Calculated properties

Compound; Symmetry; Case; Theory; Remark; Result; lab value
hcp copper; No. 194; -; PBEsol; -; "density of states within about 0.2 eV of the Fermi energy 0.321 states/eV per atom; average Fermi velocity 9.990 10⁵ m/s"; -
cubic Ni7Ge; No. 225; -; SCAN+rVV10; doubtful: it includes the strain energy of another functional's geometry; ΔEf -0.14 eV/atom; -
rhombohedral Zn2PdMg4; No. 166; -; HSE06; -; ΔEf -0.27 eV/atom; -
tetragonal Co2NpGe2; No. 139; -; HSE06; doubtful: the cells may be in different spin or electronic states, so their differences needn't come from the stated change; mean atomic volume 16.0 Å³/atom; -
C3H5AuClN; P21/m; at 0.5 GPa; r2SCAN+D3(BJ); -; mean atomic volume 11.6 Å³/atom; -
InYPo2; R-3m; -; PET-MAD-S 1.6 (machine-learned potential); -; compression modulus 32 GPa; -
V2Ru3; I4/mmm; -; MACE-MPA-0 (machine-learned potential); -; mean atomic volume 13.9 Å³/atom; -
monoclinic W5Mo4; No. 12; -; EAM (force field); -; mean atomic volume 15.9 Å³/atom; -
rhombohedral BiInNa2I6; No. 146; (0001) in-plane biaxial strain of +0.5%; CHGNet 0.3.0 (machine-learned potential); -; "E(ε) − E(0) 0.049 meV atom⁻¹; mean in-plane normal stress in the tension-positive convention 0.037 GPa"; -
hexagonal CoMn5; No. 189; -; LDA; -; computed energy band gap 0.00 eV; -
tetragonal AlFeGe; No. 107; -; SevenNet-0 (machine-learned potential); -; compression modulus 156 GPa; -
tetragonal Ir2V3; No. 123; -; AM05; -; density of states within about 0.2 eV of the Fermi energy 0.984 states/eV per atom; -
WIr2Co; Ama2; -; r2SCAN; -; mean atomic volume 13.5 Å³/atom; -
cubic AlNiCo2; No. 225; +1.6% axial strain along [111] at fixed cross-section; MEAM (force field); -; "E(ε) − E(0) 3.350 meV atom⁻¹; longitudinal stress in uniaxial tension (+) or compression (−) 5.770 GPa"; -
monoclinic In2Se3S2; No. 8; -; LDA; doubtful; orientationally averaged effective hole mass (harmonic average) 0.531 m0; -
hexagonal NpCl3 (neptunium trichloride); No. 176; under uniaxial strain of +0.5% in the [0001] direction; HSE06; -; net spin moment 1.00 μB/atom; -
triclinic C10H18Br2N4Se2Sn; No. 2; -; rVV10; -; CBM effective mass 2.65 m0; -
monoclinic HgCd5S3Te3; No. 8; -; MACE-MPA-0 (machine-learned potential); without LO-TO splitting; highest-frequency Γ mode without LO–TO splitting 247 cm-1; -
β-CuRbC2; -; -; r2SCAN; -; CBM effective mass 0.48 m0; -
rhombohedral Mo3Cr3Si2; No. 148; at 2.5 gigapascals; BLYP; -; density of states within about 0.4 eV of the Fermi energy 0.682 states/eV per atom; -
LuCuO3; Pbcm; -; PBEsol; -; median optical transition energy 2.319 eV; -
triclinic SeS (selenium monosulfide); No. 1; (001) in-plane biaxial strain of +2%; HSE06+D3; -; mean atomic volume 30.1 Å³/atom; -
perovskite potassium tantalate; -; initial space group: Pm-3m; HSE06; -; compression modulus 213 GPa; bulk modulus = 230 GPa
tetragonal Pd5Zr3; No. 123; under uniaxial strain of +1.5% in the [110] direction; PBEsol; -; computed energy band gap 0.00 eV; -